DFT results

formula	symmetry	system	functional	result	lab value
CaSrSn2O6	P4/mmm	at 6 GPa	DFT-PBEsol	change in volume -3.396 %	-
SnSTe	-	sheet, on the lattice of MoSTe	DFT-PBEsol	density of states within about 0.2 eV of the Fermi level 0.875 states/eV per atom	-
GeSiO4	Cmmm	+2% uniaxial strain along [010]	DFT-PBEsol	lowest optical phonon at the zone centre (negative if imaginary) 181.9 cm⁻¹; mean electronic relative permittivity 3.924	-
nickel monosilicide (NiSi)	No. 59	-2.25% [100] uniaxial strain, lateral dimensions fixed	DFT-r2SCAN	mean distance to the nearest neighbour 2.335 Å; shortest distance from Si to its first shell of neighbours 2.335 Å; longest distance from Si to its first shell of neighbours 2.352 Å	-
ZnCd2MgTe4	No. 82	(001) in-plane biaxial strain of +1%, no out-of-plane cell relaxation	HSE06@PBE	calculated smallest direct gap 1.711 eV	-
CuO	P42/mmc	-	DFT (LDA)	bulk modulus 189 GPa	-
MoSeTe	No. 164	-	rVV10	calculated band gap 0.41 eV	-
CuSb4AlTe8	No. 12	-	rev-vdW-DF2	shortest distance from Sb to its first shell of neighbours 2.919 Å; longest distance from Sb to its first shell of neighbours 3.317 Å	-
AlGa4As5	No. 119	-	DFT (LDA)	lowest optical phonon at the zone centre (negative if imaginary) 59.79 cm⁻¹	-
MoReSe2S2	No. 156	-	LDA (VWN)	density of states at the Fermi level 0.518 states/eV per atom	-
BiSn2Au7Ag2	No. 156	-	DFT-PBE	energy of formation -0.03 eV per atom	-
chalcopyrite ZnGeP2	I-42d	-	DFT-PBEsol	hole mass (harmonic mean over directions) 0.185 m_e	hole mass 0.5 m_e (chalcopyrite)